First-principles data

Task: estimate the r²SCAN result for Hf on Zr's site next to interstitial O in monoclinic ZrO2 [P21/c] (charge -2).
Answer: Bader charge of Zr (one atom 2.3 Å from the defect's centre) 2.63 e, Bader charge of O (one atom 2.9 Å from the defect's centre) -1.29 e, Bader charge of O (one atom 3.1 Å from the defect's centre) -1.27 e, Bader charge of O (one atom 3.2 Å from the defect's centre) -1.36 e, Bader charge of O (one atom 3.3 Å from the defect's centre) -1.35 e and Bader charge of O (one atom 3.5 Å from the defect's centre) -1.36 e